Simulation summary

cubic NiRuMo6 (space group Pm-3) was studied in DFT (PBEsol), where its lattice parameter a equals 4.882 angstrom.
the cubic Co3Fe(111) surface (space group Pm-3m) (8.0 Å film) was studied in DFT (LDA), where its WF equals 5.34 eV.